low-density a-InGaZnO4 model with ρ = 4.75 g·cm⁻³, O atom (bonded to 1 In, 1 Ga and 1 Zn; 3.17 Å from the defect) at an O vacancy (charge +2; the missing O was bonded to 1 In and 2 Ga; nearest metals In at 2.5 Å, Ga at 2.6 Å, Ga at 2.8 Å, Zn at 3.3 Å and Zn at 3.3 Å) by DFT (r2SCAN) (remark: such values missed their lab check; a learned potential made the glass) → nuclear quadrupole coupling constant C_Q of ¹⁷O 5.81 MHz, electric-field-gradient (EFG) asymmetry η 0.32